wurtzite AlN with Be on 2.08% of the cation sites and O on 2.08% of the anion sites (stress-free, one quasi-random Al47BeN47O cell, single domain) was studied in r²SCAN+rVV10 (remark: not checked against measurements), where its elastic constant C11 equals 401 GPa, its elastic constant C12 equals 137 GPa, its elastic constant C13 equals 106 GPa, its elastic constant C33 equals 382 GPa and its elastic constant C44 equals 121 GPa.

wurtzite AlN with B on 16.7% of the cation sites (stress-free, one quasi-random Al40B8N48 cell, single domain) was studied in DFT-HSE06 (remark: not checked against measurements), where its elastic constant C11 equals 440 GPa, its elastic constant C12 equals 149 GPa, its elastic constant C13 equals 122 GPa, its elastic constant C33 equals 407 GPa and its elastic constant C44 equals 134 GPa.

Within r²SCAN+rVV10, polar orthorhombic (Pca21) Hf0.5Zr0.5O2 with Sm on 12.5% of the cation sites and compensating vacancies on 3.12% of the O sites (stress-free, one quasi-random Hf14Zr14Sm4O62 cell, single domain, axis 1 the long one and 3 along the polarization as counted from fluorite) (remark: not checked against measurements; the polar phase is strongly distorted) is found to have an elastic constant C11 of 337 GPa, an elastic constant C22 of 409 GPa, an elastic constant C33 of 387 GPa, an elastic constant C23 of 141 GPa, an elastic constant C13 of 102 GPa and an elastic constant C12 of 131 GPa.

Hf₀.₅Zr₀.₅O₂ (polar orthorhombic, Pca2_1) with Y on 6.25% of cation sites and O-site vacancies of which 1.56% of O sites are compensating and 1.56% uncompensated (stress-free, one quasi-random Hf15Zr15Y2O62 cell, single domain, axis 1 the long one and 3 along the polarization as counted from fluorite) was studied in DFT-r2SCAN (remark: not checked against measurements), where its elastic constant C11 equals 345 GPa, its elastic constant C22 equals 379 GPa, its elastic constant C33 equals 373 GPa, its elastic constant C23 equals 126 GPa, its elastic constant C13 equals 107 GPa and its elastic constant C12 equals 137 GPa.

Within DFT (LDA), wurtzite Al0.67Sc0.33N with Ga on 50% of the cation sites (stress-free, one quasi-random Ga24Sc16Al8N48 cell, single domain) (remark: not checked against measurements) is found to have an elastic constant C11 of 294 GPa, an elastic constant C12 of 150 GPa, an elastic constant C13 of 133 GPa, an elastic constant C33 of 226 GPa and an elastic constant C44 of 81 GPa.

Within DFT-r2SCAN, calcium- and zirconium-codoped wurtzite GaN, with 25% and 25% of cation sites occupied, respectively (stress-free, one quasi-random Ga24Ca12Zr12N48 cell, single domain) (remark: not checked against measurements) is found to have an elastic constant C11 of 208 GPa, an elastic constant C12 of 120 GPa, an elastic constant C13 of 105 GPa, an elastic constant C33 of 150 GPa and an elastic constant C44 of 62 GPa.

zinc- and titanium-codoped wurtzite Al₀.₇₅Sc₀.₂₅N, with 8.33% and 8.33% of cation sites occupied, respectively (stress-free, one quasi-random Al28Sc12Ti4Zn4N48 cell, single domain) was studied in DFT-r2SCAN (remark: not checked against measurements), where its elastic constant C11 equals 306 GPa, its elastic constant C12 equals 144 GPa, its elastic constant C13 equals 129 GPa, its elastic constant C33 equals 222 GPa and its elastic constant C44 equals 96 GPa.

wurtzite Al₀.₆₇Sc₀.₃₃N containing 4.17 at.% indium relative to total cations (stress-free, one quasi-random Al30Sc16In2N48 cell, single domain) was studied in DFT (LDA) (remark: not checked against measurements), where its elastic constant C11 equals 303 GPa, its elastic constant C12 equals 157 GPa, its elastic constant C13 equals 140 GPa, its elastic constant C33 equals 187 GPa and its elastic constant C44 equals 98 GPa.

wurtzite GaN with Gd on 8.33% of the cation sites ((0001) film at 0% biaxial strain, one quasi-random Ga44Gd4N48 cell, single domain) was studied in r²SCAN+rVV10 (remark: not checked against measurements), where its elastic constant C11 equals 319 GPa, its elastic constant C12 equals 135 GPa, its elastic constant C13 equals 109 GPa, its elastic constant C33 equals 336 GPa and its elastic constant C44 equals 85 GPa.

wurtzite GaN containing 8.33 at.% indium relative to total cations ((0001) film at +3% biaxial strain, one quasi-random Ga44In4N48 cell, single domain) was studied in r²SCAN+rVV10 (remark: not checked against measurements), where its elastic constant C11 equals 297 GPa, its elastic constant C12 equals 91 GPa, its elastic constant C13 equals 87 GPa, its elastic constant C33 equals 322 GPa and its elastic constant C44 equals 95 GPa.

orthorhombic Pca2₁ HfO₂ ((111) film at +2% biaxial strain, single domain, axis 1 the long one and 3 along the polarization as counted from fluorite) was studied in DFT (LDA) (remark: not checked against measurements), where its elastic constant C11 equals 370 GPa, its elastic constant C22 equals 403 GPa, its elastic constant C33 equals 395 GPa, its elastic constant C23 equals 127 GPa, its elastic constant C13 equals 108 GPa and its elastic constant C12 equals 138 GPa.

Within DFT (LDA), wurtzite ZnO with Li on 8.33% of the cation sites and compensating vacancies on 4.17% of the O sites (stress-free, one quasi-random Zn44Li4O46 cell, single domain) (remark: not checked against measurements) is found to have an elastic constant C11 of 184 GPa, an elastic constant C12 of 113 GPa, an elastic constant C13 of 102 GPa, an elastic constant C33 of 200 GPa and an elastic constant C44 of 32 GPa.